Computed values

Compound	Space group	Method	Result
ilmenite-type KSbO3	-	Boltzmann equation in r2SCAN+rVV10	ratio of coherence conductivity κ_c to total lattice thermal conductivity κ_L at 300 K (BTE with the r2SCAN functional) 3.01 %; max-to-min anisotropy ratio of the phonon thermal conductivity at 300 K from r²SCAN BTE calculations 2.76; lowest directional κ_L at 300 K (r2SCAN, phonon BTE) 3.11 W/(m·K); mean phonon Γ/ω at 300 K (r2SCAN BTE) 1.55 %; Tr(κ_L)/3 at 300 K from DFT (r2SCAN) and the Boltzmann transport equation 6.75 W/(m·K); average lattice thermal conductivity at 300 K for a grain size of 20 nm (r2SCAN+rVV10) 2.72 W/(m·K)
Hg2GeS4	I-42m	Boltzmann equation in r2SCAN	ratio of coherence conductivity κ_c to total lattice thermal conductivity κ_L at 300 K (BTE with the r2SCAN functional) 16.11 %; max-to-min anisotropy ratio of the phonon thermal conductivity at 300 K from r²SCAN BTE calculations 1.10; lowest directional κ_L at 300 K (r2SCAN, phonon BTE) 0.60 W/(m·K); mean phonon Γ/ω at 300 K (r2SCAN BTE) 5.60 %; r²SCAN-calculated mean κ_ph at 300 K 0.625 W/(m·K)